First-principles data

GeSn (space group Pmma, no. 51), using the SiSn cell parameters by WC => density of states within about 0.2 eV of the Fermi level 0.065 states/eV per atom
Ti4AlC2Se (space group P-6m2), on the lattice of Ti4GaC2Se by DFT-PBEsol => phonon-limited resistivity at 300 K 16 μΩ cm
Ca4SeSF4 (space group C2/m, no. 12) by DFT-r2SCAN (remark: without LO-TO splitting) => highest zone-center phonon frequency 325 cm-1
MgCu2Se2 (magnesium copper selenide) (space group P-3m1, no. 164) by SevenNet-0 (machine-learned potential) => bulk modulus 66 GPa